r2SCAN meta-GGA run on amorphous InGaZnO4 of low density (5.24 g/cm³), O atom (bonded to 3 In and 1 Zn; 2.97 Å from the defect) at an O vacancy holding one H (charge -1; as H on metal; the missing O was bonded to 1 In, 1 Ga and 1 Zn; nearest metals In at 1.5 Å, Ga at 1.7 Å, Zn at 1.9 Å, Zn at 3.4 Å and Zn at 3.4 Å) (remark: not checked against measurements; a learned potential made the glass; metals trap two of the electrons, and in HSE06 such forms are almost never as stable as charge +1; without the cell's charged background, about 0.2 eV higher per unit of positive charge; with the core hole its sign may differ) finished: initial-state O 1s binding-energy shift (relative to its element's mean in the defect-free film) = 0.14 eV, initial-state O 1s binding-energy shift (relative to the same atom without the defect) = -0.10 eV